First-principles data

amorphous SiO2 with 4.1 OH/nm², band of the O-H stretch of weakly hydrogen-bonded OH bonded to Si (2 modes per cell) at the reacting site before the step O-H* + O-HfCl3* → (O)2HfCl2* + HCl (earlier: HfCl4 binds at O-H and loses Cl as HCl), 1.5 nm² cell | PBEsol (remark: not checked against measurements; one small patch, and a learned potential made the glass; rough, from few k-points) | absolute IR intensity A per cell (E ∥ surface, both directions summed): 660 km/mol